DFT results

At the DFT (PBEsol) level, substitutional arsenic on the oxygen site in Li8S3O (space group Pm-3m) (1 in every 4 substituted) shows a net spin magnetisation per cell of 1 μB and a maximum atom-resolved spin moment of 0.238 μB.
According to HSE06 hybrid DFT, substitutional carbon on the nitrogen site (site 3 of 4) in Sc5InN6 (space group P2/m) (1 in every 12 substituted) (remark: doubtful) has a net spin magnetisation per cell of 0.000 μB and a maximum atom-resolved spin moment of 0.000 μB.
According to PBE+U, substitutional cobalt on the copper site in cuprite (Cu2O) (1 in every 16 substituted) has a net spin magnetisation per cell of 2.001 μB and a maximum atom-resolved spin moment of 2.089 μB.
At the MS2 level, substitutional gallium on the titanium site (site 1 of 2) in MnNiTi2O6 (space group R3) (1 in every 8 substituted) (remark: not the ground state) shows a net spin magnetisation per cell of 27 μB and a maximum atom-resolved spin moment of 4.316 μB.
According to r²SCAN+D4, a neutral Cd vacancy in Cd2ZnS3 (space group Imm2) (30-atom cell) (remark: doubtful: the moment doesn't fit the electron count, so bands are partly filled on this k-mesh) has a net spin magnetisation per cell of 1.735 μB and a maximum atom-resolved spin moment of 0.225 μB.
According to DFT (PBE), substitutional niobium on the hafnium site in m-HfO2 (25% Nb doping) has a net spin magnetisation per cell of 1 μB and a maximum atom-resolved spin moment of 0.698 μB.
At the r2SCAN meta-GGA level, substitutional arsenic on the tellurium site in a sheet of MoTe2 (12.5% As doping) (remark: doubtful) shows a net spin magnetisation per cell of 1 μB.
At the DFT (PBEsol) level, substitutional manganese on the zinc site (site 3 of 3) in MgZn3O4 (space group Cm) (1 in every 18 substituted) shows a net spin magnetisation per cell of 4.987 μB and a maximum atom-resolved spin moment of 3.785 μB.
At the RPBE level, substitutional phosphorus on the sulfur site (next to 2 Mg and 2 Zn) in MgZn3S4 (space group Pmm2) (biaxial ε∥ = +3% on (001), 12.5% P) (remark: doubtful) shows a net spin magnetisation per cell of 0.958 μB.
According to rVV10, a neutral scandium vacancy (site 2 of 2) in Sc2PbSnO6 (space group R3) (30 atoms per supercell) has a net spin magnetisation per cell of 0.911 μB and a maximum atom-resolved spin moment of 0.193 μB.
At the DFT (PBE) level, a neutral lattice vacancy in Ge (space group P-3m1) (biaxial ε∥ = +1.5% on (0001), 36 atoms/cell) shows a net spin magnetisation per cell of 0.000 μB and a maximum atom-resolved spin moment of 0.000 μB.
According to PBE+D3, a neutral zinc vacancy (site 1 of 3) in Mg2Zn3O5 (space group R3m) (30 atoms per supercell) has a net spin magnetisation per cell of 1.999 μB and a maximum atom-resolved spin moment of 0.410 μB.
At the DFT (PBEsol) level, Zr substituting for Fe in FePb2TaO6 (space group Fm-3m) (1 in 4) shows a net spin magnetisation per cell of 14 μB and a maximum atom-resolved spin moment of 3.891 μB.
At the DFT-LDA level, a neutral Al vacancy (site 1 of 2) in Al2B3N5 (space group R3m) (40-atom cell) (remark: doubtful: the moment doesn't fit the electron count, so bands are partly filled on this k-mesh) shows a net spin magnetisation per cell of 1.278 μB and a maximum atom-resolved spin moment of 0.383 μB.
According to LAK, a neutral tin vacancy (site 1 of 2) in Sn3N4 (space group P31c) (28 atoms per supercell) has a net spin magnetisation per cell of 4 μB and a maximum atom-resolved spin moment of 0.863 μB.
According to DFT (PBEsol), a neutral zirconium vacancy in ZnZrO3 (space group R3c) (40 atoms per supercell) has a net spin magnetisation per cell of 3.996 μB and a maximum atom-resolved spin moment of 0.311 μB.
At the AM05 level, a neutral tin vacancy in SnSi7 (space group P-43m) (32 atoms per supercell) shows a net spin magnetisation per cell of 0.015 μB and a maximum atom-resolved spin moment of 0.001 μB.
According to DFT (PBE), substitutional nitrogen on the oxygen site (site 3 of 3) in GeSi3O8 (space group Cmmm) (12.5% N doping) has a net spin magnetisation per cell of 1 μB.
At the PBE+D3(BJ) level, a neutral germanium vacancy (next to 3 Ge and 1 Si) in SnGeSi (space group P3m1) (36 atoms per supercell) (remark: doubtful) shows a net spin magnetisation per cell of 0.384 μB and a maximum atom-resolved spin moment of 0.075 μB.
According to vdW-DF-cx, P substituting for Se in Li3LaCSe (space group Cm) (1 in 4) (remark: doubtful) has a net spin magnetisation per cell of 0.374 μB and a maximum atom-resolved spin moment of 0.158 μB.
According to r²SCAN+D4, a neutral aluminum vacancy (4-fold site) in GaAl2B3N6 (space group Cm) (36 atoms per supercell) (remark: doubtful: the moment doesn't fit the electron count, so bands are partly filled on this k-mesh) has a net spin magnetisation per cell of 2.646 μB and a maximum atom-resolved spin moment of 0.624 μB.
At the HSE06 hybrid DFT level, a neutral arsenic vacancy (site 1 of 3) in Al4As3Bi (space group P3m1) (32 atoms per supercell) (remark: doubtful) shows a net spin magnetisation per cell of 0.498 μB and a maximum atom-resolved spin moment of 0.089 μB.
At the r²SCAN+D3(BJ)-ATM level, substitutional zinc on the gallium site in Sc2GaAlO6 (space group R3) (1 in every 4 substituted) shows a net spin magnetisation per cell of 1 μB and a maximum atom-resolved spin moment of 0.124 μB.
According to DFT-LDA, substitutional nitrogen on the oxygen site (next to 1 Cd, 1 Mg and 2 Zn) in MgCdZnO3 (space group Cmc2_1) (16.7% N doping) has a net spin magnetisation per cell of 0.990 μB and a maximum atom-resolved spin moment of 0.255 μB.